Within r2SCAN+rVV10, glassy Ge₁₆Se₇₃Te₁₁ (remark: a learned potential made the glass) is found to have a density (d) of 4.361 g cm⁻³, a Young's modulus E of 13.9 GPa, an average coordination number of 2.35, an average bond length of 2.417 Å and a formation energy relative to the pure elements of -0.0520 eV per atom.
amorphous Sb33Ga15Te44Se8 was studied in r2SCAN with HSE06's shift (remark: a learned potential made the glass; this method failed a lab check: Tauc gap, between like materials), where its calculated optical gap E_opt from Tauc extrapolation equals 0.661 eV.
glassy Zn₀.₃₅In₀.₂₆Si₀.₂₆Hf₀.₁₃O₁.₅₂ was studied in r2SCAN+rVV10 (remark: a learned potential made the glass), where its density (d) equals 5.706 g cm⁻³, its Young's modulus E equals 98.1 GPa, its ⟨CN_cation⟩ equals 4.85, its average bond length equals 1.985 Å and its formation energy relative to the pure elements equals -2.38 eV per atom.
Within r2SCAN with HSE06's shift, glassy Sn₀.₄₄In₀.₂₁Al₀.₂Ga₀.₁₅O₁.₇₂ (remark: a learned potential made the glass) is found to have a refractive index at 633 nm of 1.997.
Within DFT-HSE06, glassy As₂₄Ge₁₁.₅Sb₁₀Te₅₄.₅ (remark: a learned potential made the glass) is found to have a calculated band gap (tail states excluded) of 1.30 eV.
glassy Si₀.₅₂Al₀.₃₇Mg₀.₁₁O₁.₇₀₅ was studied in r2SCAN with HSE06's shift (remark: a learned potential made the glass), where its calculated optical gap E_opt from Tauc extrapolation equals 6.17 eV and its refractive index at 633 nm equals 1.556.
glassy ZrOxNy (N/(N+O) = 0.08) was studied in r2SCAN+rVV10 (remark: a learned potential made the glass), where its density (d) equals 5.432 g cm⁻³, its Young's modulus E equals 129 GPa, its ⟨CN_cation⟩ equals 6.32, its average bond length equals 2.130 Å and its formation energy relative to the pure elements equals -3.45 eV per atom.
Within DFT-r2SCAN, amorphous Si63Mg37 oxynitride with 10% N (remark: a learned potential made the glass) is found to have a calculated energy gap including band tails of 3.95 eV.
Within DFT-r2SCAN, glassy Ge₀.₈Pb₀.₂O₁.₈ (remark: a learned potential made the glass) is found to have a low-frequency dielectric constant of 9.12.
Within r2SCAN+rVV10, glassy Ta₀.₇₂Ba₀.₂₈O₂.₀₈ (remark: a learned potential made the glass) is found to have a density (d) of 7.147 g cm⁻³, a Young's modulus E of 69.6 GPa, a ⟨CN_cation⟩ of 6.45, an average bond length of 2.282 Å and a formation energy relative to the pure elements of -3.17 eV per atom.
glassy As₄₈Sb₁₄Se₃₈ was studied in r2SCAN with HSE06's shift (remark: a learned potential made the glass; this method failed a lab check: Tauc gap, between like materials), where its calculated optical gap E_opt from Tauc extrapolation equals 1.15 eV.
Within r2SCAN+rVV10, glassy Ge₂₂Sb₁₃Te₆₅ (remark: a learned potential made the glass) is found to have a density (d) of 5.645 g cm⁻³, a Young's modulus E of 22.4 GPa, an average coordination number of 2.71, an average bond length of 2.768 Å and a formation energy relative to the pure elements of 0.0367 eV per atom.